Simulation summary

Ga5AlAs3Sb3 in #156, neutral antisite arsenic on the gallium sublattice (AsGa) (site 3 of 5), 48-site supercell by r2SCAN => mean outward shift of the defect site's first shell of neighbours 0.095 Å, largest shift of a host atom 0.128 Å